Simulation summary

Compound & Case & Theory & Remark & Bond length O-Hf [Å] & Bond length O-Ge (to the adsorbate) [Å] \\
\hline
bare m-HfO2(001) surface & surface O atom (bonded to Hf, and to Ge of the adsorbate; 0.6 Å above the adsorbate-free surface's top heavy atom) beside reacted GeH4 (split into GeH3 (on O) and H (on Hf)), coverage 0.95 × 10¹⁴ cm⁻² & r²SCAN+rVV10 & the surface is metastable, as it has a lower form; other products may be lower & 1.93 & 1.76 \\